crystal, functional, Mo-N bond length in the transition state (breaking bond) [angstrom], "imaginary frequency of the transition state (magnitude, rigid slab) [cm-1]", "q_ads(TS), net Bader charge [e]", ZPE difference between transition state and initial state [eV]
MoN(PF3)* → Mo(PF3)* + N* on the Mo/N-terminated β-Mo2N(001) surface, rev-vdW-DF2, 2.69, 30, -1.41, -0.05